Simulation summary

When SrS (Fm-3m) is measured, the static permittivity is 9.4. r2SCAN gives rock-salt strontium sulfide a static dielectric constant of 10.